## ordered HfSe₁.₅S₀.₅, nanosheet, +1.6% uniaxial strain along a shortest lattice vector, other dimensions held
DFT (PBE) results
electron effective mass m*: 0.35 mₑ

## cubic RuO₄, at 0.5 GPa
r2SCAN+rVV10 results
electron effective mass m*: 2.11 mₑ

## antifluorite K2Se in Fm-3m, +1.5% biaxial strain in the (001) plane
r2SCAN meta-GGA results
electron effective mass m*: 0.34 mₑ

## Mg₂SnZnO₄ in I4mm, tetragonal
r2SCAN meta-GGA results
electron effective mass m*: 0.35 mₑ

## LaAlSe₃ in P6₃/mmc, hexagonal
DFT (PBEsol) results
electron effective mass m*: 0.25 mₑ

## GeSi3O8 in C2, -0.8% biaxial strain in the (001) plane
DFT-LDA results
electron effective mass m*: 0.56 mₑ

## MgLa2TiO6 in P4/mmm
r2SCAN meta-GGA results
remark: doubtful
electron effective mass m*: 0.67 mₑ

## ordered ZnS₀.₅Se₀.₅ in Cm, monoclinic
SCAN results
electron effective mass m*: 0.16 mₑ